Si: the Si(001) surface with 1 B, 1 P and 1 H added, and 1 Si removed, structure f967ba; PBEsol; energy relative to the starting structure: 0.51 eV